MgZnO2 (space group #26), carbon in an interstitial position (C_i), ordered compound, μ_i set to the pure elements / r2SCAN with HSE06 band edges (remark: a lower state may be missing; not checked against measurements) / energy of defect formation with the Fermi level at the gap centre 3.42 eV / lowest-formation-energy charge state at midgap 2 e
HZO (HfZrO4) (space group #2), rhodium atom occupying a zirconium lattice site (Rh_Zr), ordered compound, μ_i set to the pure elements / rev-vdW-DF2 with HSE06 band edges (remark: not checked against measurements) / energy of defect formation with the Fermi level at the gap centre 9.20 eV / lowest-formation-energy charge state at midgap -1 e